ωB97M-V/SMD//B3LYP-D4 with 12 explicit outer waters plus a DLPNO-CCSD(T) correction found without them run on H⁺ release from aqueous [Cd(C2HO4)(H2O)5]⁺ with elimination of H2O to form dissolved [Cd(C2O4)(H2O)4], ligand, in any protonation state: oxalate (remark: the same calculation in ωB97M-V/SMD missed its lab check; the method's mean absolute error on like measurements is 1.9 log units) finished: −log Ka at 25 °C = 0.2
r²SCAN+rVV10 run on a free-standing (001) film of 6 cation layers cut from polar orthorhombic (Pca21) HfO2, polar axis c, 1×2 cell, with 3 × (F⁻ added on the positive face and O replaced by F on the negative face) per 52 Å² cell (remark: not checked against measurements; it may have no barrier to the lower form; only metastable; the k-mesh can miss a band edge) finished: electron affinity χ of the negatively poled surface, referenced to the bulk conduction band minimum = 2.88 eV
harmonic transition-state theory on RPBE//rev-vdW-DF2 run on the reaction SiH3N(CH3)2* → N(CH3)2* + SiH3* on Si-terminated Mo3Si(110) precovered with 3.0 CO per nm², 1.35 nm² cell (remark: may be too fast, as any rise to the separated fragments isn't counted) finished: log10 k_fwd (s⁻¹) at 200 °C = -3.5, log10 k_fwd (s⁻¹) at 300 °C = -0.5, log10 k_fwd (s⁻¹) at 400 °C = 1.6, log10 of the unblocked reaction probability per gas-surface encounter at 300 °C (no blocking by the layer) = -11.2
PBEsol on r²SCAN geometries run on bare (100) face of Si with tilted dimers in p(2×2) periodicity, one impact of a neutral 25 eV Cl atom, normally incident on a substrate at 0 K, aimed 0.1 Å off the outermost silicon atom, along a line 0.10 Å from top-layer silicon and 1.82 Å from silicon 1.4 Å beneath the top (remark: not checked against measurements; the slab is thin for this impact; not converged with the k-mesh; one trajectory, not a mean) finished: ΔE_lasting = E(relaxed slab with Cl) + E(whatever left it, at rest) − E(untouched slab) − E(free Cl) = 2.95 eV
r²SCAN run on amorphous InGaO_x (In/Ga = 1/5), Ga atom (bonded to 4 O; 3.26 Å from the defect) at interstitial H (charge -1; as H on metal; nearest metals Ga at 1.5 Å, Ga at 3.0 Å, Ga at 3.0 Å, Ga at 3.2 Å and Ga at 3.3 Å) (remark: not checked against measurements; a learned potential made the glass; usually not the lowest form at this charge; without the cell's charged background, about 0.2 eV higher per unit of positive charge; with the core hole its sign may differ) finished: initial-state ΔBE(Ga 1s) vs. the Ga mean in the defect-free film = 0.05 eV, defect-induced initial-state shift in the Ga 1s binding energy of the same atom = -0.10 eV
PBEsol on r²SCAN geometries run on MoN (space group Pnma, no. 62), vacancy-mediated gallium diffusion, Mo-site substitution plus Mo vacancy, b < c < a cell convention (remark: the same calculation in r2SCAN missed its lab check; the perfect host can distort, which makes this less sure; a structure wasn't relaxed in its final electronic state) finished: activation energy for diffusion with a frozen-in vacancy concentration = 2.89 eV
harmonic transition-state theory on r²SCAN+rVV10//rev-vdW-DF2 run on the reaction Ru(cymene)(tmm)* → Ru(cyclo[C(CH(CH3)2)CHCHC(CH2)CHCH])(tmm)* + H* on Ru(0001) precovered with 7.5 NH per nm², 1.59 nm² cell, cymene: p-cymene, tmm: trimethylenemethane (remark: the same calculation in rev-vdW-DF2 missed its lab check on clean surfaces' barriers; the layer has a lower arrangement that the search missed; may be too fast, as any rise to the separated fragments isn't counted) finished: log10 k_fwd (s⁻¹) at 200 °C = 9.4, log10 k_fwd (s⁻¹) at 300 °C = 9.9, log10 k_fwd (s⁻¹) at 400 °C = 10.3
HISS + transition-state theory with r²SCAN prefactors run on interstitial hydrogen in amorphous indium gallium zinc oxide (In:Ga:Zn = 5:1:3), site average (remark: a learned potential made the glass; not checked against measurements) finished: log10(k/s⁻¹) for the lowest-barrier proton transfer between O atoms at 250 °C, q = +1 = 5.9
HISS + transition-state theory with r²SCAN prefactors run on chlorine substituting for oxygen in amorphous InGaZnO4 generated with a cooling rate of 270 K/ps, site average (remark: a learned potential made the glass; not checked against measurements; a lower hop is often missed; one hop doesn't show how mobile it is) finished: lg of the lowest-barrier Cl migration-hop rate in s⁻¹, charge +1, at 100 °C = -11.5, lg of the lowest-barrier Cl migration-hop rate in s⁻¹, charge +1, at 250 °C = -4.4, lg of the lowest-barrier Cl migration-hop rate in s⁻¹, charge +1, at 400 °C = -0.5
r²SCAN run on HfZrO4 (space group Pc, no. 7), nitrogen interstitial, spin state with total moment 0 μB for defect charge +3 and 1 μB for defect charge +2, metastable form of the defect at charge +2 (remark: the carrier changes its orbital on the way; one vibration describes it poorly; from an extrapolated curve; such barriers missed their lab check, and real ones can be far lower) finished: classical barrier for electron capture at charge state +3 (configuration-coordinate diagram) = 0.02 eV
TASK on r²SCAN+rVV10 geometries run on orthorhombic (Pca2_1) HfO2(001) ferroelectric capacitor with Ti-terminated TiN(111) electrodes at zero bias, 8 cation planes thick, rock-salt TiN strained to fit the film, abrupt single-domain model, polarization counted from cubic fluorite, with 1 O added for each outermost cation at its top interface, polarized away from the top interface (remark: not checked against measurements) finished: ΔΦBn (top interface, vs. stoichiometric interface) = 0.48 eV
optB86b-vdW on r²SCAN geometries run on NbSi2 (space group P6222), Rh migration by the vacancy mechanism, on Si's site, paired with a vacancy of Si (remark: not checked against measurements; activation energies built on it missed their lab check) finished: migration energy along [001] = 1.01 eV, upper bound on the 3D migration barrier = 1.29 eV, energy of the highest solute–vacancy exchange transition state above the lowest-energy solute–vacancy pair = 1.01 eV
r²SCAN ΔSCF on r²SCAN+rVV10 geometries run on bare β-Si3N4 (0001) surface, C atom (bonded to 2 H, N and C; one of 6 alike) of intact adsorbed Ta(NtBu)(NEt2)3, θ = 0.67 nm⁻² (remark: not checked against measurements; the surface is metastable, as it has a lower form) finished: core-level C 1s binding-energy shift (relative to C bonded to 2 H, N and C in gaseous Ta(NtBu)(NEt2)3, a mean over 6 such atoms) = 0.85 eV, initial-state part of the C 1s shift (relative to C bonded to 2 H, N and C in gaseous Ta(NtBu)(NEt2)3, a mean over 6 such atoms) = 1.69 eV, final-state (screening) part of the C 1s shift (relative to C bonded to 2 H, N and C in gaseous Ta(NtBu)(NEt2)3, a mean over 6 such atoms) = -0.84 eV
rev-vdW-DF2 run on parallel two-layer stack of MgBr2 on HfSe2 during interlayer slip from the AbC AbC state to the AbC BcA state, stacking listed bottom to top, anions in uppercase, layers strained to a common in-plane lattice constant (remark: not checked against measurements) finished: lattice parameter a = 3.769 Å, change in electrostatic potential difference across the slab (vacuum above minus vacuum below) = -51.2 mV, switchable 2D sheet polarization (half the size of the change in dipole per area normal to the plane) = 0.227 pC/m
PBE0-D3(BJ)/SMD//B3LYP-D4 run on breaking of the Sn-O bond in a cluster model of SnO2, SnF3-OSn(OH)3, on reaction with HF2⁻ in the aqueous phase, microsolvated by 3 extra waters, 1 mol/L etchant, metal binds the entering ligand first (remark: this method missed its lab check; the change with temperature is unreliable; the metal has fewer neighbors than in many solids, so may react far more easily than its film; the metal may hold too few waters; ωB97M-V's barriers on metals are below measured ones; forms with a further bridge, which can be much lower, were left out) finished: log10 k (Eyring, per bond, k in s⁻¹, 80 °C, 1 M etchant) = 0.0
optB86b-vdW on r²SCAN geometries run on Mo2C (space group Pbcn, no. 60), vacancy-mediated iron diffusion, on the Mo site, paired with a V_Mo, axes a < c < b (remark: not checked against measurements) finished: Eb(solute–vacancy), with Eb > 0 for attraction = 0.30 eV
PBEsol on r²SCAN geometries run on germanium in place of an nickel atom in amorphous Ni50Ta50, site average (remark: the same calculation in r2SCAN missed its lab check; a learned potential made the glass; only 2 sites gave a value; sites were chosen for an easy hop of the host's atom) finished: vacancy-mechanism activation energy referenced to Ni self-diffusion, ΔEm − Eb with Eb positive for attraction = -0.32 eV
rev-vdW-DF2 run on the reaction AlCl3* → AlCl2* + Cl* on Al/Co-terminated CoAl(110) precovered with 6.6 Cl per nm², 0.91 nm² cell (remark: this method missed its lab check on clean surfaces' barriers; the layer rearranges into a higher form than its reference, and a lower one may exist; an adsorbed state may be short-lived; the saddle has no imaginary mode on a rigid slab) finished: activation energy from the adsorbed reactant = 0.69 eV
r²SCAN+rVV10 run on a-SiO2 (4.1 OH/nm²), band of the O-H stretch of weakly hydrogen-bonded OH bonded to Si (mixed with the O-H stretch of hydrogen-bonded OH bonded to Si; one mode per cell) at the reacting site before the step O-H* + O-Si(nPr)Cl2* → (O)2Si(nPr)Cl* + HCl (earlier: Si(nPr)Cl3 binds at O-H and loses Cl as HCl), supercell cross-section 1.5 nm² (remark: such values missed their lab check in r2SCAN+rVV10; one small patch, and a learned potential made the glass) finished: harmonic frequency = 3720 cm⁻¹, harmonic frequency with H replaced by D = 2709 cm⁻¹
PBE0-D3(BJ)/SMD//B3LYP-D4 run on the aqueous cleavage of the Ge-Si bond of Ge(SiH3)3-SiH3 (a cluster model of SiGe) by HF2⁻ with NH4⁺, 3 further explicit waters, etchant at 1 mol/L, its parts already together, direct path with no adduct (remark: this method missed its lab check; the change with temperature is unreliable; ωB97M-V's barriers for Ge and SiGe are far above those from measured etch rates) finished: common logarithm of the transition-state theory (TST) rate per bond per second with 1 molar pre-associated etchant at 80 °C = -16.8
LAK on r²SCAN geometries run on amorphous In-Ga oxide (In:Ga = 3:1), H atom (neighbours In at 1.86 Å (which has 4 O), In at 2.14 Å (5 O); nearest O at 2.56 and 2.70 Å) at an O vacancy with one H 2.6 Å away (charge 0; as H on metal; the missing O was bonded to 2 In and 1 Ga; the metals nearest to the vacant site are Ga at 1.9 Å, In at 2.3 Å, In at 2.3 Å, Ga at 3.0 Å and In at 3.4 Å) (remark: a learned potential made the glass; this form is never the stable one in HSE06) finished: spin-up minus spin-down s-electron count in the atomic PAW sphere = 0.022 electrons
HSE06 on r²SCAN geometries run on SiGe:O (F-43m, N_O = 7.3×10²⁰ cm⁻³, 3.12% of Si sites), ordered alloy host, periodically repeated neutral impurities of 3m point symmetry, r2SCAN lattice of the dopant-free host, spin-orbit coupling not included (remark: not checked against measurements; another form is close in energy, and other methods may prefer it) finished: shift of the valence band maximum on doping, referenced to the host atomic cores = -0.106 eV, valence-band-edge spectral weight after doping = 84 %, oxygen character of the valence band edge = 1.5 %, CBM shift upon doping, with host-core alignment = 0.105 eV, band-unfolding weight of the CBM state = 80 %, atom-projected weight of O at the conduction band edge EC = 1.1 %
LAK on r²SCAN geometries run on BAs (F-43m) at 6.25% Ge occupancy of the As site (2.3×10²¹ Ge atoms per cm³), periodic dopants in charge state q = 0, undoped lattice parameters from r2SCAN, w/o SOC (remark: not checked against measurements) finished: shift of the valence band maximum on doping, referenced to the host atomic cores = 0.248 eV, valence-band-edge spectral weight after doping = 96 %, germanium character of the valence band edge = 6.7 %, CBM shift upon doping, with host-core alignment = 0.150 eV, band-unfolding weight of the CBM state = 99 %, atom-projected weight of Ge at the conduction band edge EC = 2.5 %
PBEsol ΔSCF on r²SCAN+rVV10 geometries run on chlorine-passivated α-Al2O3(0001), 5.1 terminal Cl + 5.1 bridging OH per nm², O atom (in C4H10AlO; bonded to C and Al, and to Al of the surface) of the adsorbed product of the step O-H* + AlMe2(OiPr) → O-AlMe(OiPr)* + CH4, θ = 0.73 nm⁻² (remark: its lab check passed, but had no case like this; the product may have lower forms) finished: binding energy Eb of the oxygen 1s level with respect to the vacuum level of the surface without adsorbates (calibrated to one measured line) = 538.66 eV, XPS chemical shift of O 1s from the substrate component = 0.61 eV
PBEsol on r²SCAN+rVV10 geometries run on BaTiO3 (perovskite, 8 f.u. cell, 2 Na in place of Ba, 2 Nb in place of Ti), single SQS realization, lattice and atoms fully relaxed at zero pressure, Cm, axes apc ≤ bpc ≤ cpc (remark: not checked against measurements) finished: average BEC of Na along a = 1.19 e, bb component of the Born effective charge tensor averaged over Na sites = 1.19 e, mean Born effective charge Z*cc of Na = 1.18 e, average BEC of Ba along a = 2.72 e, bb component of the Born effective charge tensor averaged over Ba sites = 2.72 e, mean Born effective charge Z*cc of Ba = 2.84 e
one-shot HSE06 on r²SCAN+rVV10 orbitals and geometries run on free-standing (101) slab of tetragonal (P42/nmc) ZrO2 with 6 cation layers, hkl for a 3.6 × 3.6 × 5.2 Å cell, adsorbate-free, 1 Zr → Be substitution + 1 O vacancy per 45 Å² cell, Be in cation layer 2 (surface = 1) (remark: not checked against measurements; the doped film is only metastable) finished: solution energy per beryllium atom from wurtzite BeO, releasing monoclinic ZrO2 = 1.411 eV per Be
r²SCAN on HSE06 geometries run on zircon-type HfSiO4, complex formed by phosphorus at the silicon position and a silicon vacancy, charge 0, spin 1/2, about C1 symmetry, nucleus: O with 2 Hf at 1.94 to 1.97 Å, 2.5 Å from the atom with the most spin (remark: in a test radical the isotropic part was over 25% off the all-electron value) finished: ¹⁷O hyperfine coupling (Axx + Ayy + Azz)/3 = -22.2 MHz, axial component of the ¹⁷O hyperfine tensor, (A∥ − A_iso)/2 = -6.80 MHz
RPBE//r²SCAN+rVV10 run on fluorinated anatase TiO2(101), with 5.2 terminal F and 5.2 bridging F per nm², after adsorbing 6.9 HF per nm², reaction HF(g) → HF(surface, split or whole), 1.16 nm² cell (remark: not checked against measurements; a rebuilt layer, which a real surface needn't reach) finished: cumulative average reaction energy up to this coverage, starting from zero = -0.51 eV, incremental reaction energy, averaged from 5.2 per nm² up to this coverage = -0.17 eV
ωB97X-D3(BJ) run on gaseous Sc(NH2NH)CpCl finished: total dipole moment = 4.98 D
r²SCAN run on B4 ZnO, complex formed by silver at the zinc position and nitrogen at the oxygen position, charge state -1, C_3v symmetry finished: average distance between the defect N atom and 3 neighboring Zn atoms = 1.914 Å, net spin magnetic moment = 1 μB
r²SCAN run on CuAl2 (space group I4/mcm, no. 140), unsupported 1.12-nm-thick nanosheet with (101) faces, made, slab of 18 atomic layers cleaved to leave Al 0.34 Å above the underlying Cu plane on each face, upper face carrying an ordered array of 4.3 H adatoms per nm² (remark: not checked against measurements; for the clean film: partly reconstructed from the ideal cut) finished: hydrogen adsorption energy ΔE_ads per adatom (referenced to ½ H2, negative if favorable, without zero-point correction) = -0.38 eV
r²SCAN-D4/SMD//B3LYP-D4 run on aqueous oxidation of the Si-Sb bond of SiF3-SbH2 (a cluster model of antimony-doped silicon) by peracetic acid, 3 more waters included explicitly, 1 mol dm⁻³ etchant, oxidation proceeds stepwise (remark: this method missed its lab check) finished: free energy of activation ΔG_act (25 °C, max. rise from reactants or any prior minimum) = 32.4 kJ mol⁻¹, log10 k (Eyring, per bond, k in s⁻¹, 25 °C, 1 M etchant) = 7.1